Calculated properties

Calculations on Si on Ga's site with added H near the interface of Al2O3 on GaN(0001) (3.5 Å into the GaN from interface 1, the Ga face, (0001), of GaN against Al2O3) with r²SCAN (remark: one site in one model; the passivant doesn't stay bonded at the defect; its depth differs with its charge; not checked against measurements) yield a passivation reaction energy (negative if exothermic) exchanging atoms with H2 molecules (Fermi level at mid-gap of GaN) of 0.82 eV.
With HSE06, we obtain for oxygen vacancy with incorporated nitrogen near the interface between amorphous Al2O3 and the amorphous InGa3Zn2O8 beneath it (5.2 Å into the a-Al2O3 from interface 1) (remark: one site in one model; the defect moves or rebonds away from this site) a net spin moment (charge state +5) of 0.00 μB, a length of the N atom's shortest bond, to O (charge state +5) of 1.192 Å and an intrinsic atomic orbital (IAO) charge of the N atom (charge state +5) of 0.36 e.
Calculations on the aqueous cleavage of the Si-N bond of Si(OH)2F-NHSiH3 (a cluster model of silicon nitride) by HF with H3PO4 (3 further explicit waters, etchant at 1 mol/L, its parts already together, associative path) with r²SCAN-D4/SMD//B3LYP-D4 (remark: this method missed its lab check) yield a Gibbs energy of the third intermediate relative to the separated reactants (adduct, 25 °C) of -21.2 kJ/mol, a Gibbs energy of the fourth transition state relative to the separated reactants (Si-N breaks, 25 °C) of -10.5 kJ/mol and a Gibbs energy of the product complex relative to the separated reactants (25 °C) of -55.9 kJ/mol.
With transition-state theory on r²SCAN+rVV10, we obtain for one triplet O2 molecule in a-Al3O3N (in the limiting constriction of one cell, whose centre lies 1.4 Å from the nearest atom of the undistorted network, shortest contact 2.03 Å for O···Al) (remark: not checked against measurements; a learned potential made the glass; bonds of the glass change; the search can miss sites where the gas takes an electron or reacts; for the intact gas, which may also react with the glass; the gas reacts beyond the saddle; the gas is partly an ion, which semilocal DFT favours; some of the gas's spin passes to the glass; uncertain by an order of magnitude or more; a real film may be far more permeable) a log10 of the permeability in mol/(m s Pa) (that cell's, dilute gas, 25 °C) of -87.2, a log10 of the permeability in mol/(m s Pa) (that cell's, dilute gas, 200 °C) of -60.8 and a log10 of the permeability in mol/(m s Pa) (that cell's, dilute gas, 400 °C) of -47.4.
With r²SCAN, we obtain for a Zn atom (bonded to 4 O; 3.35 Å from the defect) at an O vacancy holding one H (charge -1; as H on metal; the missing O was bonded to 1 In, 1 Ga and 2 Zn; nearest metals Zn at 1.3 Å, Ga at 1.9 Å, Zn at 1.9 Å, In at 2.6 Å and Ga at 3.2 Å) in a-InGaZnO4 cooled at a rate of 3 × 10¹² K/s (remark: such values missed their lab check; a learned potential made the glass; it may ionize in a larger cell; metals trap two of the electrons, and in HSE06 such forms are almost never as stable as charge +1) a quadrupole coupling C_Q of ⁶⁷Zn of 25.2 MHz and a field-gradient asymmetry η of 0.44.
Calculations on a pair made of germanium incorporated on the lanthanum sublattice and nitrogen incorporated on the oxygen sublattice (Ge(La)–N(O)) in A-type La2O3 (ground-state configuration in each charge state) with HSE06 (remark: not checked against measurements) yield a transition level above valence band (+2/0) of 2.05 eV, a pressure coefficient of the transition level's height above the valence band (+2/0) of -3 meV/GPa and a pressure coefficient of the transition level's depth below the conduction band (+2/0) of 8 meV/GPa.
With rev-vdW-DF2, we obtain for HN(CH3)2 formation on Al/Ru-terminated RuAl(110) via Al(N(CH3)2) + H → Al + HN(CH3)2 (all species adsorbed) (remark: this method missed its lab check; the saddle is only one stage's, and another may be higher; DFT didn't follow the whole path) an activation barrier from the separately adsorbed reactants of 1.27 eV.
Calculations on the gas-phase ligand exchange Ti(CH3)2Cp2 + SiH2Cl2 → Ti(CH3)Cp2Cl + SiH2ClCH3 with r²SCAN-D4//ωB97X-D3(BJ) (remark: not checked against measurements) yield a reaction enthalpy at 298 K of -103.8 kJ/mol.